Computed values

| Formula | Space group | Case | Method | Remark | Formation energy [eV] |
|---|---|---|---|---|---|
| Ba3ScFe2O9 | P-3m1 | neutral O monovacancy (VO) (next to 1 Fe), 30-atom cell, from the pure elements | HSE | doubtful: it includes the strain energy of another functional's geometry | -0.8 |